Relaxed structures from a DFT study of the reaction Ru(CH3)Cp(CO)2* → Ru(CH3)Cp(CO)* + CO* on Ru(0001) precovered with 10.1 H per nm²

They can include metastable forms and reference structures, such as a clean host or a free molecule. Learned potentials proposed many of the starting structures, and made any amorphous part.

A slab (H16Ru100), relaxed in rev-vdW-DF2 with the first 50 atoms held:
116
Lattice="13.5531 0 0 -6.7765 11.7373 0 0 0 25" pbc="T T F"
Ru 0 1.565 6
Ru 2.711 1.565 6
Ru 5.421 1.565 6
Ru 8.132 1.565 6
Ru 10.842 1.565 6
Ru -1.355 3.912 6
Ru 1.355 3.912 6
Ru 4.066 3.912 6
Ru 6.777 3.912 6
Ru 9.487 3.912 6
Ru -2.711 6.26 6
Ru 0 6.26 6
Ru 2.711 6.26 6
Ru 5.421 6.26 6
Ru 8.132 6.26 6
Ru -4.066 8.607 6
Ru -1.355 8.607 6
Ru 1.355 8.607 6
Ru 4.066 8.607 6
Ru 6.776 8.607 6
Ru -5.421 10.955 6
Ru -2.711 10.955 6
Ru 0 10.955 6
Ru 2.711 10.955 6
Ru 5.421 10.955 6
Ru 1.355 0.782 8.138
Ru 4.066 0.782 8.138
Ru 6.777 0.782 8.138
Ru 9.487 0.782 8.138
Ru 12.198 0.782 8.138
Ru 0 3.13 8.138
Ru 2.711 3.13 8.138
Ru 5.421 3.13 8.138
Ru 8.132 3.13 8.138
Ru 10.843 3.13 8.138
Ru -1.355 5.477 8.138
Ru 1.355 5.477 8.138
Ru 4.066 5.477 8.138
Ru 6.777 5.477 8.138
Ru 9.487 5.477 8.138
Ru -2.711 7.825 8.138
Ru 0 7.825 8.138
Ru 2.711 7.825 8.138
Ru 5.421 7.825 8.138
Ru 8.132 7.825 8.138
Ru -4.066 10.172 8.138
Ru -1.355 10.172 8.138
Ru 1.355 10.172 8.138
Ru 4.066 10.172 8.138
Ru 6.777 10.172 8.138
Ru -1.354 3.912 10.239
Ru -0.002 1.565 10.262
Ru 2.712 1.564 10.266
Ru 5.423 1.564 10.273
Ru 8.136 1.561 10.266
Ru 10.846 1.564 10.26
Ru 1.358 3.909 10.263
Ru 4.067 3.911 10.268
Ru 6.777 3.911 10.27
Ru 9.487 3.907 10.262
Ru -2.706 6.261 10.257
Ru -0.003 6.263 10.258
Ru 2.708 6.263 10.271
Ru 5.422 6.261 10.26
Ru 8.135 6.262 10.27
Ru -4.069 8.606 10.265
Ru -1.353 8.61 10.262
Ru 1.361 8.606 10.263
Ru 4.073 8.609 10.263
Ru 6.771 8.609 10.263
Ru -5.422 10.953 10.259
Ru -2.71 10.954 10.269
Ru 0.004 10.952 10.268
Ru 2.715 10.951 10.259
Ru 5.421 10.952 10.272
Ru 12.201 0.751 12.328
Ru 2.751 7.843 12.348
Ru 5.423 7.83 12.324
Ru 8.096 7.847 12.349
Ru 4.076 10.165 12.328
Ru 6.77 10.166 12.327
Ru 1.319 0.765 12.36
Ru 4.064 0.78 12.396
Ru 6.782 0.779 12.395
Ru 9.529 0.761 12.362
Ru -0.016 3.128 12.358
Ru 2.696 3.135 12.388
Ru 5.423 3.133 12.394
Ru 8.152 3.135 12.388
Ru 10.859 3.13 12.36
Ru -1.356 5.45 12.355
Ru 1.373 5.485 12.356
Ru 4.078 5.509 12.364
Ru 6.766 5.507 12.366
Ru 9.473 5.485 12.358
Ru -2.727 7.814 12.388
Ru 0.019 7.813 12.389
Ru -4.099 10.168 12.365
Ru -1.352 10.175 12.39
Ru 1.389 10.169 12.366
H 1.303 2.342 13.425
H 4.056 2.347 13.429
H 6.787 2.349 13.427
H 9.54 2.341 13.425
H 2.689 4.71 13.423
H 5.421 4.749 13.432
H 8.15 4.713 13.423
H -1.355 7.019 13.413
H 1.359 7.046 13.422
H 9.479 7.047 13.421
H -2.731 9.372 13.413
H 0.019 9.371 13.414
H -4.117 11.719 13.421
H -1.356 11.733 13.437
H 1.407 11.718 13.422
H -1.354 3.892 13.467
